First-principles data

crystal & system & theory & remark & C_Q(¹⁷O) [MHz] & electric field gradient asymmetry parameter \\
\hline
amorphous InGaZnO$_4$ generated with a cooling rate of 3 K/ps & O atom (bonded to 1 Ga and 3 Zn; 3.21 Å from the defect) at an O vacancy holding two H (charge 0; as two H on metals; the missing O was bonded to 3 In and 1 Zn; nearest metals Zn at 1.9 Å, In at 2.2 Å, In at 2.2 Å, In at 2.3 Å and Ga at 3.1 Å) & r²SCAN & such values missed their lab check; a learned potential made the glass; the sign means little, as η is near 1 & 2.02 & 0.95 \\